Calculated properties

PBE gives RbZn4As3 (space group P4/mmm) a density of 5.10 g/cm³, an energy above competing phases of -23 meV/atom, a cohesive energy of 2.06 eV/atom and a states at Fermi level of 0.04 per eV per atom. BEEF-vdW gives the strontium iron indium oxide Sr2FeInO5 (space group Ima2) a density of 5.13 g/cm³. PBE gives intermetallic FeCo2Zn (space group Fm-3m) a density of 8.58 g/cm³, an energy above competing phases of 15 meV/atom, a cohesive energy of 4.06 eV/atom and a states at Fermi level of 0.88 per eV per atom. r2SCAN gives the lanthanum scandium nickel carbide LaScNi2C4 (space group C2/m) a density of 5.94 g/cm³, an energy above competing phases of 33 meV/atom, a cohesive energy of 6.30 eV/atom and a states at Fermi level of 0.42 per eV per atom. r2SCAN predicts that the gadolinium scandium chloride GdScCl6 (space group R-3) has a density of 3.21 g/cm³, an energy above competing phases of 42 meV/atom and a cohesive energy of 4.46 eV/atom. PBE predicts that the thallium lutetium sulfide TlLuS2 (space group R-3m) has a density of 7.22 g/cm³, an energy above competing phases of -57 meV/atom and a cohesive energy of 4.53 eV/atom. r²SCAN+rVV10 predicts that NiSeO4 (space group Cmcm) has a density of 4.91 g/cm³, an energy above competing phases of -53 meV/atom and a cohesive energy of 4.10 eV/atom. Experimentally, it has a density of 4.808 g/cm³ (NiSO4 type, 298 K, X-ray density, X-ray powder diffraction). r2SCAN predicts that intermetallic TiNi6Al (space group Fm-3m) has a density of 7.95 g/cm³, an energy above competing phases of 20 meV/atom, a cohesive energy of 4.96 eV/atom and a states at Fermi level of 0.52 per eV per atom. r²SCAN+rVV10 gives the sodium tin carbide NaSnC3 (space group P-3m1) a density of 3.51 g/cm³, a cohesive energy of 5.61 eV/atom and a states at Fermi level of 0.139 per eV per atom. r2SCAN predicts that LaCoSn (space group P4/nmm) has a density of 7.04 g/cm³ and a states at Fermi level of 0.35 per eV per atom. PBE gives the dysprosium nickel boride DyNi2B6 (space group Immm) (NM calculation) a density of 7.02 g/cm³ and a states at Fermi level of 0.30 per eV per atom. PBEsol predicts that the barium strontium molybdenum oxide Ba2SrMoO6 (space group P2_1/c) has a density of 5.96 g/cm³. r2SCAN gives HfZr5 (space group Pmmm) a density of 7.68 g/cm³, an energy above competing phases of 0 meV/atom, a cohesive energy of 5.82 eV/atom and a states at Fermi level of 0.75 per eV per atom. r²SCAN+U gives CrV2O7 (space group C2) a density of 3.47 g/cm³. r²SCAN+D3 predicts that HgC2H6 (space group Pnnm) has a density of 3.96 g/cm³. PBE gives BCu2S4Y (space group Ama2) a density of 4.32 g/cm³, an energy above competing phases of 32 meV/atom and a cohesive energy of 4.56 eV/atom.